1. non-crystalline In–Ga–Zn oxide with [In]:[Ga]:[Zn] = 1:3:6, Zn atom (bonded to 5 O; 3.41 Å from the defect) at an O vacancy (charge 0; the missing O was bonded to 1 Ga and 3 Zn; nearest metals Ga at 1.6 Å, Zn at 1.6 Å, Zn at 1.9 Å, Zn at 2.5 Å and Zn at 3.3 Å): LAK on r2SCAN geometries (remark: such values missed their lab check; a learned potential made the glass) quadrupole coupling C_Q of ⁶⁷Zn 15.6 MHz
2. reaction CH3C(CH2)C(CH3)CH3* → dmbd* + H* on Ru(0001), dmbd: 2,3-dimethylbutadiene: harmonic transition-state theory on rev-vdW-DF2 (remark: this method missed its lab check on barriers) log10 of the forward rate constant in s⁻¹ (200 °C) 11.4, log10 of the forward rate constant in s⁻¹ (300 °C) 11.6, log10 of the forward rate constant in s⁻¹ (400 °C) 11.8, log10 of the backward rate constant in s⁻¹ (300 °C, per site at unit coverages) 5.0